| crystal | symmetry | system | theory | remark | result |
|---|---|---|---|---|---|
| HfTiGeSi₃ | - | thin (100)-oriented layer, thickness t ≈ 9 Å (ordered-cell indices), Sn substitution at the outermost Ge sites | DFT-PBE | - | density of states within about 0.2 eV of the Fermi energy 0.541 states/eV per atom |
| MoTeSe | - | sheet | Stillinger-Weber (force field) | doubtful: the cell and its end members may not have kept one structure | ΔE_mix vs. isostructural 2D MoTe₂ and 2D MoSe₂ 22.74 meV atom⁻¹ |
| Ti₂Cd | I4/mmm, #139 | - | DFT-PBE | - | computed energy gap 0.00 eV |
| CoFe | P2₁/m, #11 | neutral Fe-site vacancy, 32-atom simulation cell | DFT-PBEsol | - | density of states within about 0.4 eV of the Fermi energy 0.952 states/eV per atom; electron spin polarization in an energy window around EF -54.32 %; net magnetic moment of the simulation cell (spin only) 66.16 μB; maximum local spin moment 2.641 μB |
| PbSnSe2Te | R3m | sheet, 1 layer | r²SCAN+rVV10+SOC | - | density of states within about 0.2 eV of the Fermi energy 0.427 states/eV per atom |
| Ge4SSeTe2 | Pm | sheet, 1 layer | HSE06@PBE | - | computed energy gap 0.81 eV |
| GaSc₃O₆ | R3̄, #148 | Cd dopant on a Sc site (site 1 of 2), sublattice concentration 1/12 | r²SCAN+rVV10 | doubtful: it includes the strain energy of another functional's geometry | substitutional energy 8.66 eV |
| ZrNbMo₄S₁₂ | Cm, #8 | - | GFN1-xTB (tight binding) | - | average volume per atom 17.8 Å³ per atom |
| InGa₂P₃(110) surface | Cmc2₁, #36 | 3.9 Å thin film | DFT-PBEsol | - | ionization energy 5.73 eV |
| Sr₃ZrHfSnO₉ | Amm2, #38 | - | MACE-MPA-0 (machine-learned potential) | - | average volume per atom 14.3 Å³ per atom |
| C54 TiSi₂(001) surface | Fddd, #70 | 4.3 Å thin film | DFT-PBEsol | - | density of states within about 0.2 eV of the Fermi energy 0.778 states/eV per atom |
| MoSSe | P3̄m1, #164 | - | PET-MAD-S 1.6+D3(BJ) (machine-learned potential) | - | ΔEf -0.90 eV/atom |
| BaGe₃ | P6₃/mmc, #194 | - | SevenNet-l3i5 (machine-learned potential) | - | average volume per atom 27.1 Å³ per atom |
| InGaAsSb | Pmm2, #25 | neutral interstitial As, 32-atom simulation cell | DFT-PBEsol | doubtful | net magnetic moment of the simulation cell (spin only) 0.479 μB; maximum local spin moment 0.061 μB |
| Mg₆SSe₂Te₃ | Cm, #8 | - | PET-OMAD-S (machine-learned potential) | - | incompressibility 40 GPa |
| NaHg₂(101̄0) surface | P6/mmm, #191 | 13.4 Å thin film | r²SCAN+D4+SOC | - | vacuum work function 3.88 eV |